Calculated properties

Compound & System & Theory & Remark & Result \\
\hline
AlN(10-10), with one OH on each top Al and one H on each top N & band of the bend of OH bonded to Al and Mo (mixed with the bend of NH bonded to three Al; one mode per cell) at the reacting site after the step O-H* + MoO2Cl2 → O-MoO2Cl* + HCl, 0.9 nm² cell & rev-vdW-DF2 & the product may have lower forms & harmonic vibrational wavenumber ν̃ 903 1/cm \\
the reaction Sc(Me-amd)3* → Sc(CH3NC(CH3)NCH2)(Me-amd)2* + H* on Al/Sc-terminated Al3Sc(111) precovered with 10.3 Sc per nm² & 2.03 nm² cell, Me-amd: N,N'-dimethylacetamidinate & rev-vdW-DF2 & this method missed its lab check on clean surfaces' barriers; the barrier may be too high, as the path starts above the reactants' lowest state; the surface itself rearranges & Ea,app (from the gas-phase reactant) -6.45 eV \\
SiH2(NEt2)2 adsorbed on chlorinated rutile TiO2(110), with 2.6 terminal Cl and 2.6 bridging Cl per nm² & coverage 0.44 per nm², intact & r²SCAN+rVV10 & not checked against measurements; the gap nearly closes, so it's sensitive to the cell and method; depends on the slab's thickness; at best metastable, as a reacted form is lower in r2SCAN+rVV10 & adsorption energy, defined as E(adsorbate/surface) − E(surface) − E(free adsorbate) -1.23 eV \\
atomic N adsorbed on the clean ZrN(100) surface & coverage 0.73 per nm² & rev-vdW-DF2 & - & min. d(N–Zr), adsorbate N to surface Zr 2.01 Å \\